First-principles data

Ge(GeH3)(OH)2-GeH3 (Ge cluster model), second transition state of Ge-Ge bond cleavage by HF2⁻ in aqueous solution, no further explicit waters, etchant at 1 mol/L, associative path; at this point: Ge-Ge breaks by B3LYP-D4/C-PCM (remark: the vibrations don't confirm a saddle) => Ge–Ge(leaving group) distance 3.746 angstrom, magnitude of the imaginary wavenumber 25 cm-1
transition state in the aqueous oxidation of the Ge-Ge bond of Ge(GeH3)3-GeH3 (a cluster model of germanium) by H2O2 with HCl, 3 further explicit waters, etchant at 1 mol/L, its parts already together, one-step oxidation; at this point: 2 Ge-O bonds form, Ge-Ge breaks and O-O breaks by B3LYP-D4/C-PCM => Ge–Ge(leaving group) distance 2.557 angstrom, magnitude of the imaginary wavenumber 558 cm-1, r(Ge–O, forming) 2.641 angstrom, ∠(incoming group···central atom–leaving group) 56 degrees
second intermediate in the aqueous cleavage of the Ge-Ge bond of Ge(OH)F2-GeH3 (a cluster model of germanium) by HF2⁻, 3 further explicit waters, etchant at 1 mol/L, associative path; at this point: adduct by B3LYP-D4/C-PCM => Ge–Ge(leaving group) distance 2.452 angstrom
first transition state in the aqueous cleavage of the Ge-Ge bond of GeH(OH)2-GeH3 (a cluster model of germanium) by HF2⁻ with NH4⁺, 3 further explicit waters, etchant at 1 mol/L, its parts already together, associative path; at this point: Ge-F forms by B3LYP-D4/C-PCM => Ge–Ge(leaving group) distance 2.425 angstrom, magnitude of the imaginary wavenumber 78 cm-1, r(Ge–F, forming) 2.461 angstrom, ∠(incoming group···central atom–leaving group) 78 degrees
the first intermediate in the aqueous cleavage of the Ge-Ge bond of Ge(GeH3)(OH)2-GeH3 (a cluster model of germanium) by OH⁻, 1 further explicit water, etchant at 1 mol/L, associative path; at this point: adduct by B3LYP-D4/C-PCM => Ge–Ge(leaving group) distance 2.454 angstrom
the second intermediate in the aqueous cleavage of the Ge-Ge bond of Ge(OGeH3)2(GeH3)-GeH3 (a cluster model of germanium under its native oxide) by HF2⁻, 3 further explicit waters, etchant at 1 mol/L, direct path with no adduct; at this point: with the bond broken and a new group on the center by B3LYP-D4/C-PCM => Ge–Ge(leaving group) distance 4.702 angstrom
second transition state in the aqueous oxidation of the Ge-Ge bond of GeH2(OH)-GeH3 (a cluster model of germanium) by H2O2 with HCl, 3 further explicit waters, etchant at 1 mol/L, its parts already together, multistep oxidation; at this point: H transfer by B3LYP-D4/C-PCM => Ge–Ge(leaving group) distance 2.438 angstrom, magnitude of the imaginary wavenumber 450 cm-1
second transition state in the aqueous oxidation of the Ge-Ge bond of Ge(OGeH3)(GeH3)2-GeH3 (a cluster model of germanium under its native oxide) by HO2⁻, 3 further explicit waters, etchant at 1 mol/L, multistep oxidation; at this point: Ge-O forms, Ge-Ge breaks and O-O breaks by B3LYP-D4/C-PCM => Ge–Ge(leaving group) distance 2.660 angstrom, magnitude of the imaginary wavenumber 499 cm-1
first transition state in the aqueous oxidation of the Ge-Ge bond of Ge(GeH3)(OH)F-GeH3 (a cluster model of germanium) by H2O2, 3 further explicit waters, etchant at 1 mol/L, multistep oxidation; at this point: Ge-O forms and 2 H transfers by B3LYP-D4/C-PCM => Ge–Ge(leaving group) distance 2.449 angstrom, magnitude of the imaginary wavenumber 520 cm-1, r(Ge–O, forming) 2.059 angstrom, ∠(incoming group···central atom–leaving group) 88 degrees
intermediate in the aqueous cleavage of the Ge-Ge bond of GeH2(GeH3)-GeH3 (a cluster model of germanium) by HF2⁻, 6 further explicit waters, etchant at 1 mol/L, direct path with no adduct; at this point: with the bond broken and a new group on the center by B3LYP-D4/C-PCM => Ge–Ge(leaving group) distance 3.677 angstrom, germanium–fluorine distance in the new bond 1.906 angstrom, angle between the newly formed bond and the leaving-group bond 172 degrees
second intermediate in the aqueous cleavage of the Ge-Ge bond of GeH(OH)2-GeH3 (a cluster model of germanium) by HF with H3O⁺, 3 further explicit waters, etchant at 1 mol/L, its parts already together, associative path; at this point: with the bond broken and a new group on the center by B3LYP-D4/C-PCM => Ge–Ge(leaving group) distance 4.272 angstrom, germanium–fluorine distance in the new bond 1.782 angstrom, angle between the newly formed bond and the leaving-group bond 139 degrees
fourth transition state in the aqueous cleavage of the Ge-Ge bond of Ge(OH)-Ge at a corner of a ten-atom cage cut from germanium and capped with H, as on a (111) face (a cluster model of germanium) by water, 3 further explicit waters, in pure water, associative path; at this point: H transfer by B3LYP-D4/C-PCM => Ge–Ge(leaving group) distance 4.053 angstrom, magnitude of the imaginary wavenumber 971 cm-1
the second transition state in the aqueous cleavage of the Ge-Ge bond of Ge(GeH3)(OH)2-GeH3 (a cluster model of germanium) by water, 2 further explicit waters, in pure water, direct path with no adduct; at this point: H transfer by B3LYP-D4/C-PCM => Ge–Ge(leaving group) distance 4.854 angstrom, magnitude of the imaginary wavenumber 578 cm-1
second intermediate in the aqueous cleavage of the Ge-Ge bond of Ge(OH)3-GeH3 (a cluster model of germanium) by water (helped by NH3), 3 further explicit waters, etchant at 1 mol/L, associative path; at this point: with the bond broken and a new group on the center by B3LYP-D4/C-PCM => Ge–Ge(leaving group) distance 4.092 angstrom